Compound & Symmetry & Case & Method & Remark & Result \\
\hline
monoclinic K2MgMnF6 & C2/m, #12 & - & DFT-PBE & - & average volume per atom 14 Å³/atom \\
monoclinic Ge2Sb2Se2S3 & Cm, #8 & - & SevenNet-0 (machine-learned potential) & - & E_f -0.2 eV/atom \\
orthorhombic MgMn2Ir & Ama2, #40 & (100) surface, film 9.0 angstroms in thickness & DFT-PBE & not the ground state & average nearest-neighbour interatomic distance 2.650 Å; slab thickness between the outermost nuclei 7.278 Å; shortest nearest-neighbor distance 2.562 Å \\
WGeSi & I4mm & (110) surface, 11.5 Å film & PET-OMat-S (machine-learned potential) & - & surface formation energy 1.7 J/m2 \\